Computed values

r2SCAN molecular dynamics gives the recoil ejection of SiCl from the surface of initially clean asymmetric-dimer Si(100)-p(2×2) with Cl added to a coverage of 3.4 × 10¹⁴ atoms/cm² (kick along the outward normal to the group SiCl as a whole, which has 3 Si-Si bonds to the surface and whose Si lies 1.94 Å below the highest atom, 1.18 nm² cell at 0 K, one trajectory after a recoil of 9.252 eV) a force pulling the SiCl back (at 9.83 fs) of 3.39 eV/Å, a force pulling the SiCl back (at 20.48 fs) of 4.59 eV/Å, a force pulling the SiCl back (at 34.36 fs) of 3.31 eV/Å, a force pulling the SiCl back (at 51.15 fs) of 1.78 eV/Å, a force pulling the SiCl back (at 69.59 fs) of 1.76 eV/Å and a force pulling the SiCl back (at 93.03 fs) of 1.03 eV/Å.